* Cu(111) (clean surface), Br atom (bonded to 3 Cu of the surface; one of 2 alike) of reacted GaBr3 (split into BrGa (on Cu) and 2 × Br (on Cu)), θ = 1.14 nm⁻²: r2SCAN+rVV10 (remark: other products may be lower) smallest r(Br–Cu) to a substrate atom 2.49 angstrom, longest adsorbate–surface Br–Cu bond 2.51 angstrom, Δz above the uppermost heavy atom of the adsorbate-free surface 2.1 angstrom